At the DFT (r2SCAN) level, ordered Sn0.25Ge0.75 (P-4m2) shows a shear modulus of 43 GPa and a Young's modulus of 104 GPa.
At the DFT (r2SCAN) level, Mg2ZnO3 (Immm) shows a shear modulus of 110 GPa and a Young's modulus of 274 GPa.
According to DFT (r2SCAN), Y5Ni2Sb (I4/mcm) has a shear modulus of 25 GPa and a Young's modulus of 66 GPa.
At the DFT (r2SCAN) level, Y5Sn3 (P63/mcm) shows a shear modulus of 48 GPa and a Young's modulus of 116 GPa.
According to r²SCAN+U, PbMg30FeO32 (P4/mmm) has a shear modulus of 120 GPa and a Young's modulus of 288 GPa.
At the DFT (r2SCAN) level, Fe4AlGe (F-43m) shows a shear modulus of 64 GPa and a Young's modulus of 162 GPa.
At the DFT (r2SCAN) level, ordered Ba0.2Sr0.8O (C2/m) shows a shear modulus of 53 GPa and a Young's modulus of 133 GPa.
According to DFT (r2SCAN), CaCd3O4 (Imm2) has a shear modulus of 27 GPa and a Young's modulus of 75 GPa.
According to DFT (r2SCAN), VBO4 (I-4) has a shear modulus of 24 GPa and a Young's modulus of 52 GPa.
According to DFT (r2SCAN), Zr8C4O3 (R-3m) has a shear modulus of 118 GPa and a Young's modulus of 294 GPa.
At the DFT (r2SCAN) level, ordered Hf0.8Ti0.2C (I4/m) shows a shear modulus of 190 GPa and a Young's modulus of 453 GPa.
According to r²SCAN+U, SrV2O6 (Pnma) has a shear modulus of 46 GPa and a Young's modulus of 116 GPa.